DFT (r2SCAN) run on Fe2Al in C2/m finished: bare intraband plasma frequency ħω_p = 5.39 eV, unscreened plasma energy (minimum over polarisation directions) = 4.89 eV, lowest plasmon excitation energy = 17.49 eV, plasmonic quality factor −ε_1/ε_2 at 633 nm = 0.27, α_s (opaque sample) = 38 %, luminous transmittance T_lum for a 10 nm thin film = 30 %
DFT (r2SCAN) run on orthorhombic Mg₆Rh₅Ir in Immm finished: bare intraband plasma frequency ħω_p = 6.86 eV, unscreened plasma energy (minimum over polarisation directions) = 6.73 eV, lowest plasmon excitation energy = 15.39 eV, plasmonic quality factor −ε_1/ε_2 at 633 nm = 0.68, α_s (opaque sample) = 29 %, luminous transmittance T_lum for a 10 nm thin film = 40 %
DFT (r2SCAN) run on tetragonal CaTcIrSi₂ in I-4m2 finished: bare intraband plasma frequency ħω_p = 2.63 eV, unscreened plasma energy (minimum over polarisation directions) = 1.41 eV, lowest plasmon excitation energy = 19.64 eV, α_s (opaque sample) = 50 %, luminous transmittance T_lum for a 10 nm thin film = 31 %, bandwidth of hyperbolic dispersion = 0.00 eV
DFT (r2SCAN) run on Ce2CoRu3 in R-3m finished: bare intraband plasma frequency ħω_p = 3.13 eV, unscreened plasma energy (minimum over polarisation directions) = 3.06 eV, lowest plasmon excitation energy = 11.45 eV, plasmonic quality factor −ε_1/ε_2 at 633 nm = 0.19, α_s (opaque sample) = 33 %, luminous transmittance T_lum for a 10 nm thin film = 12 %
DFT (r2SCAN) run on monoclinic Mo₅Al in C2/m finished: bare intraband plasma frequency ħω_p = 3.71 eV, unscreened plasma energy (minimum over polarisation directions) = 3.51 eV, lowest plasmon excitation energy = 23.35 eV, α_s (opaque sample) = 37 %, luminous transmittance T_lum for a 10 nm thin film = 13 %, bandwidth of hyperbolic dispersion = 0.00 eV
DFT (r2SCAN) run on monoclinic TiTa₄Mo in C2/m finished: bare intraband plasma frequency ħω_p = 6.05 eV, unscreened plasma energy (minimum over polarisation directions) = 5.27 eV, lowest plasmon excitation energy = 21.37 eV, plasmonic quality factor −ε_1/ε_2 at 633 nm = 0.21, α_s (opaque sample) = 36 %, luminous transmittance T_lum for a 10 nm thin film = 30 %
DFT (r2SCAN) run on hexagonal Yb₃Si₅ in P-62m finished: bare intraband plasma frequency ħω_p = 2.84 eV, unscreened plasma energy (minimum over polarisation directions) = 2.64 eV, lowest plasmon excitation energy = 16.26 eV, α_s (opaque sample) = 47 %, luminous transmittance T_lum for a 10 nm thin film = 22 %, bandwidth of hyperbolic dispersion = 0.00 eV
DFT (r2SCAN) run on Sc4Au2O in I4/mmm finished: bare intraband plasma frequency ħω_p = 3.00 eV, unscreened plasma energy (minimum over polarisation directions) = 1.99 eV, lowest plasmon excitation energy = 8.22 eV, α_s (opaque sample) = 49 %, luminous transmittance T_lum for a 10 nm thin film = 28 %, bandwidth of hyperbolic dispersion = 0.24 eV
DFT (r2SCAN) run on orthorhombic Mg₂Ga₆Ge in Immm finished: bare intraband plasma frequency ħω_p = 8.31 eV, unscreened plasma energy (minimum over polarisation directions) = 8.11 eV, lowest plasmon excitation energy = 13.89 eV, plasmonic quality factor −ε_1/ε_2 at 633 nm = 1.5, α_s (opaque sample) = 14 %, luminous transmittance T_lum for a 10 nm thin film = 9 %
DFT (r2SCAN) run on NbRuRhGa in I-4m2 finished: bare intraband plasma frequency ħω_p = 4.48 eV, unscreened plasma energy (minimum over polarisation directions) = 1.77 eV, lowest plasmon excitation energy = 14.91 eV, α_s (opaque sample) = 44 %, luminous transmittance T_lum for a 10 nm thin film = 14 %, bandwidth of hyperbolic dispersion = 0.82 eV
DFT (r2SCAN) run on monoclinic FeNi₃ in C2/m finished: bare intraband plasma frequency ħω_p = 6.66 eV, unscreened plasma energy (minimum over polarisation directions) = 6.15 eV, lowest plasmon excitation energy = 11.66 eV, plasmonic quality factor −ε_1/ε_2 at 633 nm = 0.29, α_s (opaque sample) = 31 %, luminous transmittance T_lum for a 10 nm thin film = 17 %
DFT (r2SCAN) run on La6Zn5Sn in Cmmm finished: bare intraband plasma frequency ħω_p = 2.61 eV, unscreened plasma energy (minimum over polarisation directions) = 2.50 eV, lowest plasmon excitation energy = 11.83 eV, plasmonic quality factor −ε_1/ε_2 at 633 nm = 0.23, α_s (opaque sample) = 40 %, luminous transmittance T_lum for a 10 nm thin film = 23 %